| formula | case | functional | remark | result |
|---|---|---|---|---|
| CCHCO(a) → CHC(a) + CO(a) on the iridium (211) surface | - | optB88-vdW//rev-vdW-DF2 | the same calculation in rev-vdW-DF2 missed its lab check | E$_{TS}$ − E$_{IS}$, with the adsorbed reactant as initial state 0.39 eV |
| the reaction AlH3* → AlH2* + H* on W(110) | - | rev-vdW-DF2 | this method missed its lab check | E$_{TS}$ − E$_{IS}$, with the adsorbed reactant as initial state 0.03 eV; saddle-point energy with respect to the gaseous reactant -3.46 eV |
| elementary step CH$_{3}$C(CH$_{3}$)OH* + * → CH$_{3}$C(CH$_{3}$)O* + H* on Ru(0001) | - | RPBE//rev-vdW-DF2 | - | E$_{TS}$ − E$_{IS}$, with the adsorbed reactant as initial state 0.79 eV |
| CH$_{3}$CH$_{2}$CH$_{2}$N(CH$_{3}$)CH$_{3}$* → CH$_{3}$CHCH$_{2}$N(CH$_{3}$)CH$_{3}$* + H* on Ni/Si-terminated NiSi(111) | - | optB88-vdW//rev-vdW-DF2 | the same calculation in rev-vdW-DF2 missed its lab check | E$_{TS}$ − E$_{IS}$, with the adsorbed reactant as initial state 1.35 eV; saddle-point energy with respect to the gaseous reactant -0.17 eV |
| reaction cyclo[C(CH2CH3)CH2CH2CHCH]* → EtCpH* + H* on Si-terminated CoSi2(111) | EtCpH: 1-ethylcyclopentadiene | r2SCAN+rVV10//rev-vdW-DF2 | the same calculation in rev-vdW-DF2 missed its lab check | E$_{TS}$ − E$_{IS}$, with the adsorbed reactant as initial state 0.82 eV |
| the reaction CHCN* → CH* + CN* on Cu(111) | - | optB88-vdW//rev-vdW-DF2 | the same calculation in rev-vdW-DF2 missed its lab check | E$_{TS}$ − E$_{IS}$, with the adsorbed reactant as initial state 1.49 eV |
| AlFI* → AlF* + I* on Al/Rh-terminated RhAl(110) | - | RPBE//rev-vdW-DF2 | a pose with a barely broken bond is lower; DFT didn't follow the whole path | E$_{TS}$ − E$_{IS}$, with the adsorbed reactant as initial state 0.02 eV |
| elementary step CHCHCHCHCO* + * → CCHCHCHCO* + H* on Rh(111) | - | rev-vdW-DF2 | this method missed its lab check | E$_{TS}$ − E$_{IS}$, with the adsorbed reactant as initial state 0.60 eV |